Computed values

crystal  space group  method  electrical resistivity at 300 K [μΩ-cm]
IrSrN  P4₂/mmc  r²SCAN  4.4
RhNiLaAs₂  P4/nmm  r²SCAN  49.0
Al₃Rh₄Mg  P4/mmm  r²SCAN  2.9
Ti₂NaO₂N  P3̄m1  PBEsol  55.3
InPd₅Si  P4/mmm  PBEsol  8.0
TlHf₂C MAX phase  -  r²SCAN  12.2
Al₂GaLu  P4/mmm  PBEsol  9.4
Hg₄Ni  Im3̄m  r²SCAN  15.8
Ni3CdInS2  R-3m  r²SCAN  15.0
SnSc₂N  P6₃/mmc  r²SCAN  17.6
Y₂CaPPo₂  P3̄m1  PBEsol  35.4
Sn₂PbLi₃  P4/mmm  r²SCAN  11.5
ZnPd₂Ca₂  Immm  r²SCAN  9.1
AlPdLi₂  F4̄3m  r²SCAN  7.6
ScLuAs₂  R3̄m  PBEsol  15.2
ThPaB4C2  Pmm2  r²SCAN  23.6